Calculated properties

calcium magnesium oxide (Ca3MgO) [Pm-3m]; r²SCAN; enthalpy of formation: -1.2 eV/atom
intermetallic Mg6Pd3Sn [P4/mmm]; r²SCAN; electrical resistivity of a square nanowire 8 nm wide at 300 K (r2SCAN): 17.9 μΩ·cm